amorphous Si3N4 with 4.3 NH2 and 4.3 NH per 100 Å² of surface, reaction N-H* + Ti(NMe2)4 → N-Ti(NMe2)3* + HNMe2 (Ti(NMe2)4 = tetrakis(dimethylamido)titanium), 10 Pa gas pressure, 1.16 nm² cell by transition-state theory on r2SCAN+rVV10 (remark: this method missed its lab check on sticking probabilities; its edge-sharing tetrahedra may be unusually reactive; one patch of a glass that a learned potential made; the slab has a lower form) -> k_B T² d ln k/dT for the reaction from the adsorbed state at 250 °C 0.42 eV, log10 of the prefactor of the reaction from the adsorbed state in s⁻¹ at 250 °C 10.4, log10 k_fwd (k_fwd in s⁻¹, adsorbed reactant) at 250 °C 6.3, log10(k_rev/s⁻¹) at 250 °C 10.2, log10 of the reaction probability per impingement at T = 250 °C -4.2
Ru(EtCp)2 adsorbed on Ru(10-11) by r2SCAN+rVV10//rev-vdW-DF2 (remark: the same calculation in rev-vdW-DF2 missed its lab check on binding energies) -> harmonic-oscillator adsorption free energy at 10 Pa, 200 °C -0.78 eV, harmonic-oscillator adsorption free energy at 10 Pa, 300 °C -0.50 eV, harmonic-oscillator adsorption free energy at 10 Pa, 400 °C -0.22 eV
gas-phase dissociative ionization e⁻ + Rh(CO)(CNMe) → Rh(CO)⁺ + CNMe + 2 e⁻, CNMe: methyl isocyanide by r2SCAN-D4//ωB97X-D3(BJ) (remark: not checked against measurements) -> thermodynamic threshold (T = 0 K) 9.92 eV
amorphous InGaZnO4, In atom (neighbours O at 2.11, 2.15, 2.21 and 2.37 Å; H at 1.73 Å; nearest metal Zn at 3.06 Å; 1.73 Å from the defect) at interstitial H (charge -1; as H on metal; nearest metals In at 1.7 Å, Ga at 2.4 Å, In at 2.6 Å, In at 3.1 Å and In at 3.2 Å) by r2SCAN ΔSCF (remark: not checked against measurements; a learned potential made the glass; usually not the lowest form at this charge; without the cell's charged background, about 0.2 eV higher per unit of positive charge) -> ΔBE(In 3d) relative to the In mean in the defect-free film -0.16 eV
alpha-Al2O3, Pd atom occupying an Al lattice site (PdAl) by DD-RSH-CAM -> no-phonon line energy for electron trapping by the defect in charge state 0 5.67 eV, lattice relaxation energy for electron capture by the 0 charge state 1.62 eV, mean phonon energy E_ph for capture of an electron by the 0 charge state 92 meV, lower limit of the Huang-Rhys parameter for electron capture at q = 0 17.7, classical activation energy for non-radiative electron capture by a centre of charge 0 2.52 eV, peak photon energy emitted if electron capture by the 0 charge state is radiative 4.05 eV
silanol-terminated SiO2 (α-cristobalite, (101) face) with 4.9 single ≡Si–OH sites per nm², C atom (in C7H11Ru; bonded to 3 C and Ru; one of 2 alike) of the adsorbed product of the step O-H* + Ru(EtCp)(dmpd) → O-Ru(dmpd)* + EtCpH (dmpd = 2,4-dimethylpentadienyl), coverage = 0.61/nm2 by PBEsol ΔSCF on r2SCAN+rVV10 geometries (remark: its lab check passed, but had no case like this; the product may have lower forms) -> C 1s binding energy (referenced to the vacuum level of the adsorbate-free surface, calibrated to one measured line) 290.75 eV
gas-phase reaction MoCpEt(CO)3 → MoCpEt(CO)2 + CO by ωB97M(2)//PBE0-D3(BJ) (remark: this method missed its lab check) -> BDE at 298 K 93.4 kJ mol⁻¹
pair of neutral Na and Pd atoms in vacuum, interaction energy as a fraction of the bare internuclear repulsion, lowest state identified by scalar-relativistic r2SCAN (remark: not checked against measurements) -> screening function of the repulsive pair potential at 1.8 Å 0.000346, screening function of the repulsive pair potential at 2 Å -5.23e-05, screening function of the repulsive pair potential at 2.2 Å -0.000286
ZrC (Fm-3m), cleavage on the (211) plane, a cut that shares one atomic plane's atoms between the two sides, with C outermost on one side and Zr on the other by r2SCAN (remark: this cut was chosen for its relaxed work, and a flat one may break fewer bonds) -> bonds cut per unit area of the cleavage plane 29.4 per nm²
t-HfO2 (112) slab in vacuum (P42/nmc, 8 cation layers), Miller indices referred to a 3.6 × 3.6 × 5.2 Å cell, under +1.5% biaxial strain, clean surfaces by r2SCAN+rVV10 (remark: not checked against measurements; it may have no barrier to the lower form; only metastable) -> surface stress f along the 5.12 Å cell axis (f > 0 for tension) -6.70 N/m, surface stress σ_s perpendicular to the 5.12 Å cell vector (negative if compressive) 0.23 N/m, shear surface stress abs(f_12) (axis 1 along the 5.12 Å lattice vector) 0.07 N/m
bixbyite In2O3 (Ia-3), interstitial O next to interstitial O, charge 0 by r2SCAN -> O Bader charge (one atom, 4.1 Å from the defect center) -1.28 e
reaction GeH2(SiH3)⁺(g) → GeH2(g) + SiH3⁺(g) by ωB97M-V//ωB97X-D3(BJ) (remark: not checked against measurements) -> ΔE_diss(0 K) 2.58 eV
rutile SnO2, Mg atom occupying a Sn lattice site (MgSn), charge 0, spin 1, about C2v symmetry, nucleus: Sn with 6 O at 2.03 to 2.08 Å, 3.58 Å from the atom with the most spin, mean of 4 alike by PBEsol on HSE06 geometries (remark: not a gapped ground state in this method) -> site spin magnetisation (Voronoi-cell integration) -0.001 electrons
rhombohedral MoS2, As atom occupying a Mo lattice site (AsMo) by HSE06 (remark: a charge may not be stable; this method missed its lab check) -> lower limit of the stable charge states -2 e
Re3B (Cmcm) by LAK (remark: not checked against measurements; the lattice has imaginary phonons at 295 K in one or more functionals) -> total Fermi surface area, summed over both spins 32.5 Å⁻², average carrier speed at the Fermi level 5.30 ×10⁵ m/s, Fermi-level DOS per atom 0.544 states/(eV atom)
amorphous Ga-Zn oxide (Ga:Zn = 1:5), O atom (bonded to 4 Zn; 2.76 Å from the defect) at an O vacancy (charge 0; the missing O was bonded to 4 Zn; nearest metals Zn at 1.4 Å, Zn at 1.9 Å, Zn at 1.9 Å, Ga at 3.3 Å and Zn at 3.5 Å) by HSE06 on r2SCAN geometries (remark: such values missed their lab check; a learned potential made the glass) -> C_Q (e²qQ/h) of ¹⁷O -2.71 MHz